Simulation summary

monoclinic HfO2(-111) hydroxylated to 2.3 bridged and 2.3 terminal OH groups/nm², F atom (bonded to Ta, and to Hf of the surface; F-Ta 2.05 Å, F-surface Hf 2.13 Å) of intact adsorbed TaF5, coverage 0.76 per nm² by r²SCAN ΔSCF on r²SCAN+rVV10 geometries (remark: not checked against measurements; partly dissociated, with a bond stretched by over 18%; a bond of the surface opens) -> F 1s BE shift from the 5-atom average of F bonded to Ta in gas-phase TaF5 -2.30 eV, ΔEIS(F 1s) relative to F bonded to Ta in gaseous TaF5, averaged over 5 such F atoms -0.85 eV, final-state part of the F 1s XPS binding-energy shift relative to F bonded to Ta in isolated TaF5, mean over 5 such atoms -1.45 eV